Calculated properties

Formula & Space group & System & Theory & Remark & Result \\
\hline
amorphous SiO2 with 4.1 F per nm² & - & etch step (*O)3SiF + Cl2(g) → (*O)2SiClF + *OCl (Cl2 breaking the Si-O back bond), at a site where one Si atom starts bonded to F at 1.56, O at 1.61, O at 1.62, O at 1.63 Å, 1.45 nm² cell & transition-state theory on HSE06-D3(BJ)//r²SCAN+rVV10 & r2SCAN+rVV10 missed its lab check on barriers; a lower path may exist; a spin crossing wasn't calculated; one patch of a glass that a learned potential made; one site of one small amorphous model; the surface is metastable, as it has a lower form & log10 of the reaction rate per free site (s⁻¹) from the gas at 1 Torr and 25 °C -54.8; log10 of the reaction rate per free site (s⁻¹) from the gas at 1 Torr and 250 °C -30.3; log10 of the reaction rate per free site (s⁻¹) from the gas at 1 Torr and 600 °C -17.1; log10 k$_{ads}$→TS (s⁻¹) at 25 °C, adsorbed state as reactant -50.9; log10 k$_{ads}$→TS (s⁻¹) at 250 °C, adsorbed state as reactant -23.9; log10 k$_{ads}$→TS (s⁻¹) at 600 °C, adsorbed state as reactant -9.6 \\
the aqueous cleavage of the Si-Si bond of Si(OH)3-Si(SiH3)2GeH3 (a cluster model of SiGe) by F⁻ & - & 3 further explicit waters, etchant at 1 mol/L, associative path & r²SCAN-D4/SMD//B3LYP-D4 & this method missed its lab check; the change with temperature is unreliable & lg(k/s⁻¹) per bond from Eyring theory at 80 °C and c(etchant) = 1 mol/L 5.6 \\
rutile tin dioxide & P4$_2$/mnm & Al$_\text{Sn}$-Al$_\text{Sn}$ pair, charge 0, spin 1, about C1 symmetry, nucleus: Al with 6 O at 1.87 to 2.17 Å, part of the defect, 2.17 Å from the atom with the most spin & DD-PBE0 on HSE06 geometries & the isotropic part lacks core polarization & isotropic ²⁷Al HFCC -5.45 MHz; ²⁷Al dipolar hyperfine coupling b (A$_∥$ = a$_{iso}$ + 2b) 0.51 MHz \\
gaseous Zn(dmp)2 & - & name: bis(3-dimethylaminopropyl)zinc & binary-encounter-Bethe (BEB) theory on G0W0 levels//ωB97X-D3(BJ) & not checked against measurements & total electron-impact ionization cross section at 8 eV 0.0946 Å²; total electron-impact ionization cross section at 10 eV 0.970 Å²; total electron-impact ionization cross section at 12 eV 2.33 Å²; total electron-impact ionization cross section at 15 eV 6.03 Å²; total electron-impact ionization cross section at 20 eV 13.6 Å²; total electron-impact ionization cross section at 30 eV 25.0 Å² \\
corundum (alumina) & - & Ga$_\text{Al}$-Va$_\text{Al}$ pair, charge -2, spin 1/2, about C1 symmetry, nucleus: Al with 6 O at 1.83 to 2.00 Å, 2.0 Å from the atom with the most spin & PBEsol on HSE06 geometries & - & ²⁷Al quadrupolar coupling constant 3.83 MHz; Voronoi spin population of the atom -0.004 electrons \\
wurtzite GaN & P63mc & B on Ga's site next to Mn on Ga's site, charge 0, spin 2, about C1 symmetry, nucleus: Ga with 4 N at 1.95 to 1.96 Å, 3.18 Å from the atom with the most spin & PBEsol on HSE06 geometries & the isotropic part lacks core polarization & A$_{iso}$(⁶⁹Ga) 16.2 MHz; b(⁶⁹Ga) (axial hf term, A∥ = a + 2b) 0.82 MHz \\
pre-reactive complex for gas-phase ligand exchange between ScCl$_3$ and GeH$_4$ to form ScHCl$_2$ and GeH$_3$Cl & - & in the singlet electronic state & r²SCAN-D4//ωB97X-D3(BJ) & not checked against measurements & 298 K enthalpy referenced to the isolated reactants -40.3 kJ/mol \\
Bi-substituted Si$_3$Ge (P-4m2, 1.04% of Si atoms replaced, dopant density 3.8×10²⁰ cm⁻³) & - & long-range-ordered alloy, q = 0 dopant with periodic images, nearest neighbors 2 Si and 2 Ge, r2SCAN lattice of the undoped host, site point group mm2, no SOC & HSE06 on r²SCAN geometries & not checked against measurements; another form is close in energy, and other methods may prefer it; the sampled k-points may miss some valleys & Fermi level relative to the conduction band minimum 0.285 eV \\
non-crystalline In-Ga oxide of metal composition In:Ga = 1:5 & - & O atom (bonded to 1 In and 2 Ga; 3.57 Å from the defect) at interstitial H (charge +1; as a hydroxyl; nearest metals Ga at 2.5 Å, Ga at 2.6 Å, In at 2.7 Å, Ga at 3.2 Å and Ga at 3.4 Å) & r2SCAN & not checked against measurements; a learned potential made the glass; includes a lasting rearrangement of the glass; without the cell's charged background, about 0.2 eV higher per unit of positive charge; with the core hole its sign may differ & O 1s BE shift (initial state only) vs. mean O BE of the defect-free film -0.48 eV; initial-state O 1s core-level shift (CLS) from the same atom's binding energy in the pristine structure 0.18 eV \\
clean Y$_2$O$_3$(111) surface of the bixbyite phase & - & reaction Y* + 3 Hdmae(g) → Y vacancy holding 3 H + Y(dmae)3(g) (dmae = 2-dimethylaminoethoxide) at a top Y atom (originally bonded to 5 O), 1.94 nm² surface cell & rev-vdW-DF2//r²SCAN+rVV10 & r2SCAN+rVV10 missed its lab check on which materials etch & overall energy of reaction per atom etched -0.30 eV \\
Ru(0001) with 0.25 ML of O in hcp hollows, (2×2) & - & band of the antisymmetric Ti-N stretch of N bonded to two C and Ti (mixed with the rock of CH3 bonded to N; one mode per cell) at the reacting site after the step Ti(NMe2)4 → Ti(NMe2)3* + NMe2*, cell area 1.0 nm² & rev-vdW-DF2 & not checked against measurements; the product may have lower forms & IR band intensity per simulation cell (electric field along the surface normal) 1.7 km/mol \\
clean wurtzite ZnO(10-10) & - & Cl atom (bonded to 2 Zn of the surface; Cl-surface Zn 2.25 to 2.47 Å) of the adsorbed product of the step TiCl3* → TiCl2* + Cl* (earlier: TiCl4 dissociates at its bond to Cl), at a coverage of 0.75/nm² & HSE06 ΔSCF on r²SCAN+rVV10 geometries & its lab check passed, but had no case like this; the product may have lower forms & binding energy E$_b$ of the chlorine 2p3/2 level with respect to the vacuum level of the surface without adsorbates (calibrated to one measured line) 204.56 eV \\
adsorbed SiH$_3$ on Mo(321) with preadsorbed N(CH$_3$)$_2$ at 3.6 per nm² & - & surface cell area 1.11 nm² & rev-vdW-DF2 & this method missed its lab check on clean surfaces; an adsorbed state may be short-lived & formation energy referenced to gas-phase SiH$_4$ and H$_2$ -1.64 eV; E$_{ads}$ − E$_{ads}$(clean surface), positive if weaker 0.80 eV \\
F on O's site in amorphous InGaZnO4 & - & at an O site originally bonded to In at 2.05 Å, In at 2.06 Å, In at 2.12 Å, Fermi level at the conduction band minimum, against ½F2 and ½O2 & HISS & a learned potential made the glass; not checked against measurements; one site in one model & E$_{form}$, charge state +1 -0.61 eV \\
the aqueous cleavage of the Si-O bond of SiH3-OH by OH⁻ & - & 3 further explicit waters, etchant at 1 mol/L, associative path & LC-ωPBE-D3(BJ)/SMD//B3LYP-D4 & this method missed its lab check & reactant-complex free energy at 25 °C, referenced to the free reactants -5.5 kJ/mol; Gibbs energy of activation Δ‡G for TS1 measured from the isolated reactants (formation of the Si-O bond, 25 °C) 45.1 kJ/mol; ΔG of the adduct intermediate with respect to the separate reactants at 25 °C 15.6 kJ/mol; ΔG(isolated reactants → transition state 2) for cleavage of the Si–O bond at 25 °C 44.6 kJ/mol; G(product complex) − G(separated reactants) at 25 °C -10.6 kJ/mol \\
SiO$_2$-on-silicon system with (001) substrate orientation & - & O atom (bonded to 1 Si at 1.60 Å and 1 Al at 1.67 Å with an angle of 140°; bonded to the added Al; 3.7 Å into the amorphous SiO2 from the interface) at a Si dangling bond (backed by three O) with Al in place of the Si (charge 0; 3.2 Å into the amorphous SiO2 from the interface) in a stack & PBEsol ΔSCF on HSE06 geometries & atoms' shifts narrowly missed their lab check; one small model of the interface & E$_B$ − ⟨E$_B$⟩ for O 1s (average taken inside the amorphous SiO$_2$ without the defect) -0.49 eV; initial-state term of the O 1s XPS chemical shift, measured from the mean peak position within the amorphous SiO$_2$ layer of the model without the defect -0.32 eV; core-hole relaxation contribution to the O 1s chemical shift vs. the defect-free a-SiO$_2$ interior average -0.17 eV \\